Simulation summary

## Mg2TeS5 [C2/c]
MS2 results
remark: doubtful: it includes the strain energy of another functional's geometry
formation energy: -0.6 eV per atom

## HfTiAsSb [P63mc]
DFT (PBEsol) results
calculated band gap: 0.0 eV